DFT results

DFT-HSE06 run on ScAgCr2O8 (No. 119), pressurized to 7.5 GPa finished: theoretical minimum direct band gap = 1.392 eV
optB86b-vdW+U run on GdSnO (No. 129) finished: average DOS within approximately ±0.2 eV of the Fermi level = 0.205 states/eV per atom, spin polarization around the Fermi energy = 0.87 %, max. atomic spin moment m_s = 6.851 μ_B
r2SCAN+SOC run on VSn (No. 139) finished: theoretical E_g = 0.00 eV
DD-PBE0 run on Sr2CuO2Cl (No. 166), fixed Sr2CuO2Br cell finished: theoretical E_g = 4.98 eV
DFT-HSE06 run on CsZn4BiAs2 (P4/mmm), +2% uniaxial strain along [001], other dimensions held (remark: without LO-TO splitting) finished: highest-frequency Γ mode without LO–TO splitting = 216 cm^-1
DFT-HSE06 run on Li4CuNI2 (No. 71) finished: heat of formation = -0.84 eV/atom
DFT-HSE06 run on In5As4Sb (R3m) finished: V/N = 29.8 Å³/atom
DFT-PBEsol run on MgTl2SiSe4 (No. 121), +2% biaxial strain in (001), no Poisson relaxation finished: total energy per atom referenced to zero strain = 4.024 meV per atom, mean in-plane normal stress in the tension-positive convention = 1.194 GPa
HISS run on Nb5Cr (No. 65), pressurized to 20 GPa finished: V/N = 15.4 Å³/atom
DFT-PBEsol run on ordered FeAl0.75Ga0.25Ge (No. 107) finished: V/N = 14.0 Å³/atom
rVV10 run on BCl (No. 137), pressurized to 1 GPa finished: theoretical E_g = 2.76 eV
GFN1-xTB (tight binding) run on Mo3S3Se2Te (No. 156) (remark: doubtful: it relaxed to a cell whose proportions differ from the given one's by over 8%) finished: B_0 = 55 GPa